Simulation summary

Calculations on a neutral Te vacancy (next to 3 Cu and 1 In) in CuInTe2 (space group R3m) (28-atom cell, from the pure elements) with MACE-MPA-0 (machine-learned potential) yield a formation energy of 1.53 eV.

With GGA-PBEsol, we obtain for a (11-20) slab of Zn4SSe2Te (space group R3m, No. 160) (4.0 Å film) an ionization potential of 5.73 eV.

Calculations on the Te_{Se} defect (3-fold site) in Chevrel-phase Mo6SrSe8 (1 in 16) with r²SCAN yield a mean density of states in a window of roughly ±0.4 eV centred on EF of 0.364 states/eV per atom.

Calculations on the Cu_{Sn} defect in rutile stannic oxide (1 in 8) with r²SCAN+rVV10 yield a substitutional energy of 6.24 eV.

Calculations on a (11-20) slab of AgBaP (space group P63/mmc, No. 194) (4.4 Å film) with r²SCAN yield a calculated band gap of 0.99 eV.

With GGA-PBEsol, we obtain for Ag2Cs3Cl3Br2 (space group I4/mmm, No. 139) a me* of 0.31 mₑ.

With GGA-PBEsol, we obtain for a (110) slab of IrNb8 (space group I4/mmm, No. 139) (13.7 Å film) a mean density of states in a window of roughly ±0.2 eV centred on EF of 0.855 states/eV per atom.

Calculations on the (010) surface of NiAsS (space group Pca21) (16.8 Å film) with r²SCAN yield a mean density of states in a window of roughly ±0.2 eV centred on EF of 0.592 states/eV per atom.

Calculations on a two-dimensional (2D) nanosheet of Sn3Ti2SSe9 (space group Cm, No. 8) (1 layer) with HSE03 (remark: doubtful) yield a work function Φ of 6.04 eV.

With MS-B86bl, we obtain for the Al_{Mg} defect in Ga2TiMg (space group P4/mmm, No. 123) (1 in 8) (remark: doubtful: it includes the strain energy of another functional's geometry) a substitutional energy of -0.22 eV.

With mTASK, we obtain for the Hf_{Pb} defect in B1 lead(II) telluride (1 in 16) (remark: doubtful) a total magnetic moment per cell of 2 μB.

With GGA-PBEsol, we obtain for a (110) slab of Ge3Si (space group I-42d, No. 122) (7.9 Å film, hydrogen-capped) an ionization potential of 4.46 eV.

Calculations on AgPt4 (space group C2/m, No. 12) with EAM (force field) yield a GH of 55.16 GPa, an E_VRH of 152.3 GPa, an elastic constant C11 of 337.0 GPa, an elastic constant C12 of 200.3 GPa, an elastic constant C13 of 159.5 GPa and an elastic constant C33 of 248.1 GPa.

With HSE, we obtain for Sn substituting for Al (site 1 of 2) in CaAl2O4 (space group P21/m) (1 in 8) a substitutional energy of 6.87 eV.

With r²SCAN+rVV10, we obtain for the S_{W}⁰ defect in WTaS2Se2 (space group P3m1, No. 156) (24-atom cell, from the pure elements) (remark: doubtful: it includes the strain energy of another functional's geometry) a formation energy of 5.71 eV.

Calculations on the Sb_{Bi} defect (site 2 of 2) in barium bismuthate (BaBiO3) (space group R3, No. 146) (1 in 8) with GGA-PBEsol yield a calculated largest eigenvalue gap in the neighborhood of the Fermi level of 1.561 eV and a calculated HOMO-LUMO gap of 1.561 eV.